| formula | space group | case | method | theoretical band-gap energy [eV] |
|---|---|---|---|---|
| SnPtS3Se | Cm | sheet, 3 layers | HSE06+D3(BJ) | 1.92 |
| S2Sc3Se (001) | Immm | slab thickness = 11.1 Å | PBEsol | 0.00 |
| Se8Sn3V | P-3m1 | - | HSE06+D3(BJ) | 0.00 |
| Al2Ga2Pd3Sr2Zn | I212121 | - | HSE06 | 0.00 |